Computed values

tetragonal Ti4C (I41/amd) by HSE06 → enthalpy of formation -0.31 eV atom⁻¹
orthorhombic Ga5BP6 (Pmm2) by PET-OMAD-S+D3(BJ) (machine-learned potential) → enthalpy of formation -0.31 eV atom⁻¹
tetragonal HfTiZnIn (P4mm) by LDA → enthalpy of formation -0.23 eV atom⁻¹
SnGeCO6 (P312) by optB88-vdW → enthalpy of formation -1.00 eV atom⁻¹
YV2Sn2 (I4/mmm) by r2SCAN → enthalpy of formation -0.22 eV atom⁻¹
Cd3HgSeTe3 (R3m) by vdW-DF2 → enthalpy of formation -0.35 eV atom⁻¹
cubic Hf2CoCu (Fm-3m) by PET-OMat-S (machine-learned potential) → enthalpy of formation -0.25 eV atom⁻¹
KLiS (P-6m2) by r2SCAN+D3(BJ) → enthalpy of formation -1.43 eV atom⁻¹
rhombohedral SrCa3Rh6Zn2 (R3m) by r2SCAN → enthalpy of formation -0.46 eV atom⁻¹
rhombohedral RbBiS2 (R3m) by HSE06 → enthalpy of formation -0.77 eV atom⁻¹
orthorhombic Zr3Ru (Immm) by PET-OMat-S (machine-learned potential) → enthalpy of formation -0.31 eV atom⁻¹
monoclinic GaAl3As3Sb (Cm) by PBEsol → enthalpy of formation -0.32 eV atom⁻¹
orthorhombic NbRuAl (Cmcm) by MACE-MPA-0 (machine-learned potential) → enthalpy of formation -0.42 eV atom⁻¹
hexagonal CaAlBiO (P63mc) by AM05 (remark: doubtful: it includes the strain energy of another functional's geometry) → enthalpy of formation -1.43 eV atom⁻¹
rhombohedral ScAgTe2 (R3m) by BEEF-vdW → enthalpy of formation -0.78 eV atom⁻¹
monoclinic LaYSc2Au4Ga4 (C2/m) by r2SCAN+SOC (remark: doubtful: it includes the strain energy of another functional's geometry) → enthalpy of formation -0.89 eV atom⁻¹